## orthorhombic Nb$_3$O$_7$I (space group Ama2), NSP calculation
r2SCAN+rVV10 results
E$_{form}$: -2.64 eV atom⁻¹

## tetragonal CaIr$_2$Si$_2$ (space group I4/mmm), wavelength: 633, thickness: 10
PBE, from the optical spectrum results
intraband plasma frequency: 4.39 eV

## ZnF2 (space group Pbcn)
r²SCAN results
shear modulus μ: 36 GPa
Young's modulus: 96 GPa
expt.: ZnF2 (rutile, P42/mnm): shear modulus 39.33 GPa (298 K, Hill average of single-crystal constants, ultrasonic pulse)

## rhombohedral NaYSe$_2$ (space group R$\bar{3}$m)
r2SCAN+rVV10 results
minimum optical vibrational frequency: 128 cm⁻¹
top of the phonon spectrum at Γ with the LO–TO correction applied: 244 cm⁻¹
ν(Na) for oscillation in unison with its own images: 152 cm⁻¹

## trigonal cadmium metaarsenate (space group P$\bar{3}$1m)
r²SCAN results
total magnetic moment per atom: 0.00 Bohr magnetons per atom

## monoclinic NaAsSe$_2$ (space group C2/c)
r²SCAN results
remark: without LO-TO splitting
maximum zone-center phonon frequency (no LO-TO splitting): 259 cm⁻¹

## CoAlV2O8 (space group P2)
r²SCAN results
low-frequency dielectric constant: 75.1

## trigonal BaHfCl$_6$ (space group P$\bar{3}$1c)
HSE06 results
calculated bandgap: 5.59 eV